DFT results

* S segregated at the Σ7 (21-30)[0001] symmetric tilt grain boundary in hcp Ru, one solute per 0.61 nm² of boundary area: r2SCAN (remark: this method missed its lab check) segregation energy from a substitutional site in bulk Ru (negative if bound) (most stable site) -2.45 eV